Calculated properties

| compound | space group | case | method | remark | result |
|---|---|---|---|---|---|
| TiAu2Cs2S4 | C222, no. 21 | - | DFT (PBEsol) | - | ε_s 10.3 |
| TiPbSe3 | P-1, no. 2 | - | DFT (PBEsol) | - | mean density of states in a window of roughly ±0.4 eV centred on E_F 0.313 states/eV per atom; G_H 14.11 GPa; Young's modulus (Voigt–Reuss–Hill average) 37.46 GPa; highest phonon frequency at q = 0 for the cell used in the calculation 333.6 cm-1; ν_H 0.328; longitudinal wave velocity of the polycrystalline aggregate 2.849 km s⁻¹ |
| Ca2CdZn2Te5 | I-4m2 | - | AM05+U | - | CBM effective mass 0.17 m₀ |
| Al4Ga2P3As3 | Pmm2, no. 25 | - | hybrid DFT (HSE06) | doubtful: it includes the strain energy of another functional's geometry | ΔE_f -0.62 eV atom⁻¹ |
| ordered HfTe0.75Se0.25 | I4mm, no. 107 | - | rev-vdW-DF2 | - | mean density of states in a window of roughly ±0.4 eV centred on E_F 0.639 states/eV per atom |
| BeBaSiO4 | Cm, no. 8 | - | DD-PBE0 | - | calculated minimum vertical band gap 7.907 eV |
| Al2In2PAs3 | P-4m2, no. 115 | +2% (110) biaxial strain | PET-MAD-S 1.6+D3(BJ) (machine-learned potential) | - | elastic strain energy 5.532 meV atom⁻¹; mean in-plane stress σ_∥ (positive = tensile) 1.763 GPa |
| AlNiRuMg | F-43m, no. 216 | - | HISS | - | mean atomic volume 12.9 Å³/atom |
| AuMg2Ba | Cmcm, no. 63 | - | hybrid DFT (HSE06) | - | lowest zone-center optical phonon frequency (negative if imaginary) 49.96 cm-1 |
| Zn2HgCd3Te6 | P3m1, no. 156 | - | Stillinger-Weber (force field) | - | lowest zone-center optical phonon frequency (negative if imaginary) 22.63 cm-1 |
| Sb2AlNAs2 | P3m1 | - | hybrid DFT (HSE06) | - | mean density of states in a window of roughly ±0.2 eV centred on E_F 0.340 states/eV per atom |
| MgZn3Se3Te | P3m1 | - | WC | - | mean atomic volume 24.6 Å³/atom |